Calculated properties

According to vdW-DF3-opt2, a neutral vacant Al site in ScAuAl intermetallic (P-62c) (periodic cell with 36 atoms) has a DOS near EF (about ±0.4 eV) of 0.498 states/eV per atom.
At the r2SCAN+SOC level, the (10-10) facet of CaScSe2 (calcium scandium selenide) (R-3m) (4.5 Å thick layer) shows a DOS near EF (about ±0.2 eV) of 0.643 states/eV per atom.
According to DFT (r2SCAN), Sr5Al5Sn (P-6m2) has a length of lattice vector a of 5.831 Å and a unit-cell parameter c of 10.80 Å.
According to PET-MAD-S 1.6 (machine-learned potential), the (11-20) facet of ScNbC2 (scandium niobium carbide) (P6_3/mmc) (8.0 Å thick layer) has a γ_surf of 2.59 J/m2.
According to hybrid DFT (HSE06), O substituting for S in In2GeSTe2 (I4mm) (1 in 5) has a DOS near EF (about ±0.4 eV) of 0.246 states/eV per atom.
According to DFT (r2SCAN), Mn-site Fe in WMn2 intermetallic (Fd-3m) (substituted fraction x = 1/16) has a substitutional energy of 0.20 eV.
At the hybrid DFT (HSE06) level, a neutral Ag-on-Al antisite defect (next to 8 Al and 4 Ti) in TiAgCuAl9 intermetallic (P4mm) (periodic cell with 24 atoms) shows a DOS near EF (about ±0.4 eV) of 0.346 states/eV per atom.
At the hybrid DFT (HSE06) level, Ta3Nb2Fe intermetallic (Cmmm) shows a calculated bandgap of 0.00 eV.